Q: What does PBEsol give for a (11-20)-oriented surface of ordered Cd0.25Zn0.75Se0.75Te0.25 (P3m1) (8.2 Å slab)?
A: The electron affinity (EA) is 3.81 eV.

Q: What does PBEsol give for a thin (001)-oriented layer of Sr2NF (~13 Å thick, outermost F replaced by Br)?
A: The electron affinity (EA) is 2.72 eV.

Q: What does HSE06 give for a (010)-oriented surface of Y2PdGe (Amm2) (3.9 Å slab)?
A: The electron affinity (EA) is 1.89 eV.

Task: estimate the PBEsol+D3(BJ) result for a sheet of MgI2 (P3m1) (4 layers).
Answer: electron affinity (EA) 2.80 eV